Compound	Case	Method	Remark	Result
bare (010) surface plane of NiSi (Pnma indexing, shortest cell edge along b)	reaction Ru(EtCp)2 → Ru(EtCp)* + EtCp* (Ru(EtCp)2 = bis(ethylcyclopentadienyl)ruthenium), in-plane cell area 1.13 nm², pressure of the gas 10 Pa	transition-state theory on rev-vdW-DF2//r2SCAN+rVV10	this method missed its lab check on sticking probabilities; a higher saddle may lie on the way; crowded by its periodic images; the adsorbed molecule has a nearly broken bond; the slab has a lower form	log10 of net reaction events per site per second at 150 °C, disregarding competing reactions 4.2; log10 of net reaction events per site per second at 250 °C, disregarding competing reactions 4.1; log10 of net reaction events per site per second at 350 °C, disregarding competing reactions 4.1; log10 of net reaction events per site per second at 450 °C, disregarding competing reactions 4.1
non-crystalline SiO₂ with 4.1 surface OH groups per square nanometer	reaction Ru(tmm)(CO)3 → Ru(tmm)(CO)2* + CO (Ru(tmm)(CO)3 = tricarbonyl(trimethylenemethane)ruthenium) at a full inhibitor layer of phenylphosphonic acid (bound by PhPO3H2 + OH* → PC6H6O3* + H2O; 3.4 per nm²), less one molecule per cell,, in-plane cell area 1.45 nm², pressure of the gas 10 Pa	transition-state theory on optB88-vdW//r2SCAN+rVV10	not checked against measurements; a higher saddle may lie on the way; an upper limit; assumes that the by-product leaves freely; from a constrained structure, not a true saddle; one patch of a glass that a learned potential made; the constraint may raise the top; the final products' energy is unknown; the slab has a lower form; with estimated vibrations	log10 of net reaction events per site per second at 150 °C, disregarding competing reactions -29.3; log10 of net reaction events per site per second at 250 °C, disregarding competing reactions -24.0; log10 of net reaction events per site per second at 350 °C, disregarding competing reactions -20.4
wurtzite CoO(0001) with 5.7 bridging OH per nm² (a model of cobalt's native oxide), carrying the product of O-H* + RuCpEt(CO)2 → O-RuEt(CO)2* + CpH	reaction RuEt(CO)2* + H2 → RuH(CO)2* + C2H6, in-plane cell area 1.40 nm², pressure of the gas 10 Pa	transition-state theory on optB88-vdW//r2SCAN+rVV10	not checked against measurements; a higher saddle may lie on the way; this method nearly closes the oxide's gap	log10 of net reaction events per site per second at 150 °C, disregarding competing reactions -8.9; log10 of net reaction events per site per second at 250 °C, disregarding competing reactions -6.7; log10 of net reaction events per site per second at 350 °C, disregarding competing reactions -5.2; log10 of net reaction events per site per second at 450 °C, disregarding competing reactions -4.2
bare W(110)	reaction C6H5* + H2 → C6H6 + H* at a full inhibitor layer of C6H6 (bound by C6H6 → C6H5* + ½ H2; 2.7 per nm²), 1.48 nm² cell, gas at 10 Pa	transition-state theory on rev-vdW-DF2//r2SCAN+rVV10	r2SCAN+rVV10 missed its lab check on layers' densities and losses; a lower path may exist; the loss may only thin the layer; the saddle may be that of another motion	log10 of net reaction events per site per second at 150 °C, disregarding competing reactions -9.7; log10 of net reaction events per site per second at 250 °C, disregarding competing reactions -5.9; log10 of net reaction events per site per second at 350 °C, disregarding competing reactions -3.9; log10 of net reaction events per site per second at 450 °C, disregarding competing reactions -2.5
a-Si₃N₄ with 4.3 NH₂/nm² and 4.3 NH/nm²	reaction [C8H17O3P]H* + Ru(EtCp)2 → [C8H17O3P]Ru(EtCp)* + EtCpH (Ru(EtCp)2 = bis(ethylcyclopentadienyl)ruthenium) at a full inhibitor layer of octylphosphonic acid (bound by OctPO3H2 + NH2* → PC8H18O3* + NH3; 4.3 per nm²), in-plane cell area 1.16 nm², pressure of the gas 10 Pa	transition-state theory on rev-vdW-DF2//r2SCAN+rVV10	not checked against measurements; from a constrained structure, not a true saddle; its edge-sharing tetrahedra may be unusually reactive; one patch of a glass that a learned potential made; the final products' energy is unknown; the slab has a lower form; with estimated vibrations	log10 of net reaction events per site per second at 150 °C, disregarding competing reactions -89.3; log10 of net reaction events per site per second at 250 °C, disregarding competing reactions -72.5; log10 of net reaction events per site per second at 350 °C, disregarding competing reactions -61.1
chlorinated (-111) face of monoclinic-phase HfO₂ with 2.3 singly coordinated and 6.9 bridging Cl ligands per nm²	reaction Ru(tmm)(CO)3 → Ru(tmm)(CO)2* + CO (Ru(tmm)(CO)3 = tricarbonyl(trimethylenemethane)ruthenium), in-plane cell area 1.31 nm², pressure of the gas 10 Pa	transition-state theory on r2SCAN+rVV10	this method missed its lab check on sticking probabilities; includes the strain of a crowded layer	log10 of net reaction events per site per second at 150 °C, disregarding competing reactions -16.2; log10 of net reaction events per site per second at 250 °C, disregarding competing reactions -12.9; log10 of net reaction events per site per second at 350 °C, disregarding competing reactions -10.7; log10 of net reaction events per site per second at 450 °C, disregarding competing reactions -9.0
bare Cu(111)	reaction Ru(EtCp)2 → C14H17Ru* + H* (by C-H scission; Ru(EtCp)2 = bis(ethylcyclopentadienyl)ruthenium) at a full inhibitor layer of butyltrihydroxysilane (bound by Si(nBu)(OH)3 → SiC4H11O3* + ½ H2; 5.4 per nm²), 1.48 nm² cell, gas at 10 Pa	transition-state theory on optB88-vdW//r2SCAN+rVV10	not checked against measurements; a surface atom is drawn up, over an unknown barrier; from a constrained structure, not a true saddle; the final products' energy is unknown; the reference layer relaxed to a lower form; with estimated vibrations	log10 of net reaction events per site per second at 150 °C, disregarding competing reactions -34.8; log10 of net reaction events per site per second at 250 °C, disregarding competing reactions -28.2; log10 of net reaction events per site per second at 350 °C, disregarding competing reactions -23.8
amorphous Al2O3 with 7.2 F per nm²	reaction RuCp2 → Ru(C5H5)* + C5H5* (RuCp2 = bis(cyclopentadienyl)ruthenium), 1.11 nm² cell, gas at 10 Pa	transition-state theory on r2SCAN+rVV10	this method missed its lab check on sticking probabilities; a lower path may exist; a structure isn't fully relaxed; one patch of a glass that a learned potential made; the product can fall back, so it assumes a further step that takes 1 s; the slab has a lower form	log10 of net reaction events per site per second at 150 °C, disregarding competing reactions -34.7; log10 of net reaction events per site per second at 250 °C, disregarding competing reactions -30.5; log10 of net reaction events per site per second at 350 °C, disregarding competing reactions -27.6; log10 of net reaction events per site per second at 450 °C, disregarding competing reactions -25.6